First-principles data

We ran r2SCAN+rVV10 on SnWS2Te2 (space group P3m1) (remark: without LO-TO splitting) and found that its maximum zone-center phonon frequency (no LO-TO splitting) is 378 cm^-1.
We ran r2SCAN on WRh3 (space group P6_3/mmc) and found that its E_form is -0.3 eV/atom.
We ran MACE-MPA-0 (machine-learned potential) on Sc2FeRuIn2 (space group Amm2) (+2.4% strain applied along the [100] axis) and found that its lowest zone-center optical phonon frequency (negative if imaginary) is 78.59 cm^-1.
When Ti3NbCN3 (space group Pmm2) is calculated with LDA, the N(E) within ~0.2 eV of E_F is 0.390 states/eV per atom.
When SnSi3 (space group P-4m2) (at 0.5 GPa) is calculated with LDA (remark: doubtful: the gap is so narrow that the bands may be crossed or inverted), the calculated E_gap is 0.1 eV.
When W2Nb (space group Cmmm) is calculated with PBEsol, the atomic volume is 16 Å³ per atom.
We ran PBEsol+DMFT on FeCuAl (space group P4/nmm) and found that its maximum PM-phase persistent d-shell moment is 1.291 μ_B, its maximum short-time (τ = 0) d-shell moment is 2.088 μ_B and its quasiparticle mass renormalization is 2.974.
We ran r2SCAN on BaSnO3 (space group Cmcm) and found that its lowest zone-center optical phonon frequency (negative if imaginary) is -41.11 cm^-1, its average electronic part of the relative permittivity is 4.061 and its orientationally averaged refractive index in the long-wavelength limit is 2.015. Experiment gives BaSnO3 (cubic perovskite, Pm-3m) an electronic permittivity of 3.3 (single crystal) and a refractive index of 2.2 (single crystal, at 400 nm).